With DFT-r2SCAN, we obtain for a Zn atom (bonded to 4 O; 3.76 Å from the defect) at an O vacancy holding one H (charge +1; as H on metal; the missing O was bonded to 4 Zn; nearest metals Zn at 1.6 Å, Zn at 2.0 Å, Zn at 2.1 Å, Zn at 2.9 Å and Zn at 3.5 Å) in amorphous Ga-Zn oxide (Ga:Zn = 1:5) (remark: such values missed their lab check; a learned potential made the glass; the sign means little, as η is near 1) a C_Q (e²qQ/h) of ⁶⁷Zn of 23.1 MHz and an electric-field-gradient (EFG) asymmetry η of 0.98.